Computed values

RhZnSb (F$\bar{4}$3m), (1 1 0) slab, 8.6 Å thick layer | r2SCAN+D3(BJ) | DOS near E$_F$ (about ±0.2 eV): 0.563 states/eV per atom
La$_3$Bi$_7$ (Cmmm), (1 0 0) slab, 9.7 Å thick layer | HSE | DOS near E$_F$ (about ±0.2 eV): 0.401 states/eV per atom
Ti$_3$Ru (Cmcm), (0 1 0) slab, 4.4 Å thick layer | r2SCAN+rVV10+SOC | DOS near E$_F$ (about ±0.2 eV): 1.254 states/eV per atom
WPt$_5$ (Cmmm), (1 0 0) slab, 5.8 Å thick layer | r2SCAN+SOC | DOS near E$_F$ (about ±0.2 eV): 0.877 states/eV per atom
VSn$_2$S$_2$Se$_4$ (Cm) | TM | DOS near E$_F$ (about ±0.2 eV): 0.362 states/eV per atom | spin polarisation of the electronic states near the Fermi level: 60.90 % | largest on-site spin moment: 1.171 μB
RhSn$_4$ (Ccce) | GGA-PBEsol | DOS near E$_F$ (about ±0.2 eV): 0.394 states/eV per atom | VRH shear modulus G: 32.64 GPa | VRH Young's modulus: 85.87 GPa | Hill-averaged Poisson ratio: 0.315 | longitudinal sound velocity v$_l$ (polycrystalline): 3.786 km s⁻¹ | polycrystalline shear wave velocity: 1.966 km s⁻¹
CaScAu$_4$ (P4/mmm), (1 0 1) slab, 13.3 Å thick layer | WC | DOS near E$_F$ (about ±0.2 eV): 0.505 states/eV per atom
NaCd$_4$As$_3$ (R$\bar{3}$m) | r2SCAN+D3(BJ) | DOS near E$_F$ (about ±0.2 eV): 0.023 states/eV per atom
CaScHf2N4 (Imma), (110) surface, 9.1 Å film | DFT-LDA | DOS near E$_F$ (about ±0.2 eV): 0.146 states/eV per atom
Sc2Pt4AlGe (Amm2), (010) surface, 8.8 Å film | r2SCAN+SOC | DOS near E$_F$ (about ±0.2 eV): 0.393 states/eV per atom
PtTe (P4$_2$/mmc), (1 0 1) slab, 6.8 Å thick layer | r²SCAN | DOS near E$_F$ (about ±0.2 eV): 0.541 states/eV per atom
BaCaSb (P4/nmm), (100) surface, 12.3 Å film | vdW-DF2 | DOS near E$_F$ (about ±0.2 eV): 1.144 states/eV per atom
HoMn$_2$Si$_2$ (I4/mmm) | HSE | DOS near E$_F$ (about ±0.2 eV): 0.449 states/eV per atom | spin polarisation of the electronic states near the Fermi level: -20.92 % | largest on-site spin moment: 3.938 μB
L12 YPd$_3$, (1 1 1) slab, 11.7 Å thick layer | MS1 | DOS near E$_F$ (about ±0.2 eV): 0.618 states/eV per atom
WInO$_4$ (Cmmm) | HSEsol | DOS near E$_F$ (about ±0.2 eV): 0.105 states/eV per atom
HfTiCu (P4/nmm), (1 0 0) slab, 7.6 Å thick layer | r2SCAN+D3(BJ)-ATM | DOS near E$_F$ (about ±0.2 eV): 0.964 states/eV per atom
Cs$_2$NbCl$_4$I$_2$ (I4/mmm), (1 0 0) slab, 7.7 Å thick layer | r²SCAN | DOS near E$_F$ (about ±0.2 eV): 1.145 states/eV per atom
HfZrAg (P4/nmm) | r²SCAN | DOS near E$_F$ (about ±0.2 eV): 0.948 states/eV per atom
MoIr (P4/mmm), (1 0 1) slab, 8.9 Å thick layer | GGA-PBEsol | DOS near E$_F$ (about ±0.2 eV): 0.855 states/eV per atom
BaCu$_2$Ga$_5$ (Immm), (0 1 0) slab, 7.1 Å thick layer | HSE | DOS near E$_F$ (about ±0.2 eV): 0.270 states/eV per atom
La3Zn2 (I4/mmm), (101) surface, 11.0 Å film | GGA-PBEsol | DOS near E$_F$ (about ±0.2 eV): 1.200 states/eV per atom
BaHg2 (Imma) | r²SCAN | DOS near E$_F$ (about ±0.2 eV): 0.682 states/eV per atom
Y$_3$Cu$_2$ (Cmmm), (1 1 0) slab, 12.7 Å thick layer | r²SCAN | DOS near E$_F$ (about ±0.2 eV): 1.002 states/eV per atom
TiMo$_3$ (Fm$\bar{3}$m), (1 1 0) slab, 8.8 Å thick layer | GGA-PBEsol | DOS near E$_F$ (about ±0.2 eV): 0.993 states/eV per atom